Compound	Symmetry	Method	Formation energy per atom [eV atom⁻¹]
orthorhombic Sc3Mg2ZrSi4	Amm2	DFT (r2SCAN)	-0.71